compound & case & functional & result \\
\hline
the transition state for diffusion of F into the Si-terminated ZrSi2(021) surface & axes c < a < b, 1.6 F atoms/nm², between its most stable site on the surface and that up to 2.58 Å deep & rev-vdW-DF2 & maximum displacement of the host atoms 1.80 Å; elastic energy of the host crystal 2.00 eV \\
subsurface interstitial N under the stepped Ru(10-15) surface & the most weakly bound atom of an adsorbed layer of 9.9 N atoms/nm² (10 per cell), with the others left on the surface, most stable site up to 2.15 Å deep & rev-vdW-DF2 & maximum displacement of a substrate atom due to all N atoms in the supercell 0.92 Å; substrate deformation energy per supercell caused by all its N atoms 4.55 eV \\
subsurface interstitial H under the Si/Ti-terminated Ti5Si3(0001) surface & the most weakly bound atom of an adsorbed layer of 10.4 H atoms/nm² (5 per cell), with the others left on the surface, most stable site 2.15 to 4.3 Å deep & rev-vdW-DF2 & maximum displacement of a substrate atom due to all H atoms in the supercell 0.23 Å; substrate deformation energy per supercell caused by all its H atoms 0.31 eV \\
subsurface interstitial B under the Mo(111) surface & 1.9 B atoms/nm², most stable site 2.15 to 4.3 Å deep & rev-vdW-DF2 & maximum displacement of the host atoms 0.54 Å; elastic energy of the host crystal 1.82 eV \\